DFT results

hexagonal close-packed Ir by r2SCAN → bulk elastic modulus 377 GPa [expt.: Ir (fcc, Fm-3m): bulk modulus = 370 GPa]